DFT results

compound; case; method; remark; result
bilayer HfS2 (antiparallel, midway between AbC AcB and AbC BaC); under -2% biaxial strain, stacking listed bottom to top, anions in uppercase; rev-vdW-DF2; "not checked against measurements; sensitive to the choice of valence shells"; "energy difference relative to the AbC AcB stacking configuration 11.22 meV per unit cell; distance from the top atomic plane of the lower layer to the bottom atomic plane of the upper layer 3.088 Å"
antiparallel PtSe2 homobilayer with the stacking sequence AbC CbA; under +2% biaxial strain, stacking listed bottom to top, anions in uppercase; LDA; not checked against measurements; "energy difference relative to the AbC AcB stacking configuration 162.08 meV per unit cell; distance from the top atomic plane of the lower layer to the bottom atomic plane of the upper layer 3.677 Å"
antiparallel bilayer of SnSe2 with its upper layer shifted 1/6 of the cell's long diagonal from AbC CbA stacking; at -2% biaxial strain, sites lettered from the bottom, anions in capitals, AbC AcB is at 1/3; r²SCAN+rVV10; not checked against measurements; "energy difference relative to the AbC AcB stacking configuration 50.55 meV per unit cell; distance from the top atomic plane of the lower layer to the bottom atomic plane of the upper layer 3.590 Å; potential step (top vacuum minus bottom vacuum) 3.8 mV"
antiparallel HfSe2 homobilayer with the stacking sequence AbC CbA; sites labeled bottom to top, uppercase for anions and lowercase for cations; r²SCAN+rVV10; not checked against measurements; "energy difference relative to the AbC AcB stacking configuration 67.97 meV per unit cell; distance from the top atomic plane of the lower layer to the bottom atomic plane of the upper layer 3.736 Å"